Calculated properties

r2SCANh gives Mg₂Ge₃O₈ in No. 12 a calculated lowest direct bandgap of 5.51 eV, a calculated Eg (with SOC) of 5.21 eV, a crystallographic density Dx of 4.93 g/cm^3 and an E_compound − E_competing phases of 40 meV per atom. r2SCAN0 gives burnt lime a calculated lowest direct bandgap of 6.86 eV, a crystallographic density Dx of 3.41 g/cm^3 and an E_compound − E_competing phases of -983 meV per atom. In experiments on it, the smallest direct gap is 6.88 eV (NaCl structure, 2 K, at X) and the density is 3.32 g/cm³ (theoretical density). r²SCAN gives Cs₃SCl in No. 62 a calculated lowest direct bandgap of 1.77 eV. HSE06 gives aluminum orthotantalate in No. 60 a calculated lowest direct bandgap of 5.03 eV and a calculated Eg (with SOC) of 4.98 eV. HSE06 gives MgCd₂Se₃ in No. 44 a calculated lowest direct bandgap of 2.12 eV. HSE06 predicts that Sr₂GdBiO₆ in No. 14 has a calculated lowest direct bandgap of 3.91 eV. HSE06 gives ordered Mg₀.₅Cd₀.₅Te in No. 115 a calculated lowest direct bandgap of 2.37 eV. HSE06 predicts that LiAgGeF₆ in No. 163 has a calculated lowest direct bandgap of 4.62 eV. HSE06 predicts that KNaGdNbO₅ in No. 129 has a calculated lowest direct bandgap of 4.73 eV and a calculated Eg (with SOC) of 4.72 eV. HSE06 gives BaLa₂ZnO₅ in No. 140 a calculated lowest direct bandgap of 4.93 eV. r2SCAN0 predicts that Ba₄Pt₃O₉ in No. 1 has a calculated lowest direct bandgap of 4.69 eV, a crystallographic density Dx of 8.49 g/cm^3 and an E_compound − E_competing phases of -28 meV per atom. HSE06 predicts that MgZnTeS in P3m1 has a calculated lowest direct bandgap of 2.42 eV and a calculated Eg (with SOC) of 2.13 eV. HSE06 gives Y4In4O11 in P1 a calculated lowest direct bandgap of 2.62 eV and a calculated Eg (with SOC) of 2.40 eV. HSE06 predicts that NaPbF₃ in No. 62 has a calculated lowest direct bandgap of 5.85 eV. HSE06 predicts that CdAlBiTe in No. 160 has a calculated lowest direct bandgap of 0.58 eV, a crystallographic density Dx of 5.90 g/cm^3 and an E_compound − E_competing phases of 4 meV per atom. r2SCANh gives double perovskite Ba₂LuSbO₆ a calculated lowest direct bandgap of 5.43 eV, a calculated Eg (with SOC) of 5.43 eV, a crystallographic density Dx of 7.63 g/cm^3 and an E_compound − E_competing phases of -122 meV per atom.